Computed values

formula	case	functional	remark	O-Zn distance at the transition state (a bond that the reaction forms) [Å]	H-O distance at the transition state (a bond that the reaction forms) [Å]	H-O distance at the transition state (a bond that the reaction breaks) [Å]	lower bound on the transition state's imaginary frequency [cm-1]
bare wz-ZnO(101̄0)	ligand transfer O* + Hhfac → O-H* + hfac*, which hands hfac to a top Zn atom (originally bonded to 3 O), periodic surface cell, 1.34 nm² in area	r2SCAN+rVV10	the saddle covers only a later part of the step; the saddle may be that of another motion	3.61	0.97	2.71	30